Crystal	System	Method	Remark	Indium-115 quadrupolar coupling C_Q [MHz]
a-InGaZnO₄ cooled at a rate of 3 × 10¹² K/s	In atom (bonded to 6 O at 2.01 to 2.29 Å), quenched sample no. 8, free of defects	r²SCAN with semicore states	such values missed their lab check, which had only other elements; a learned potential made the glass	-323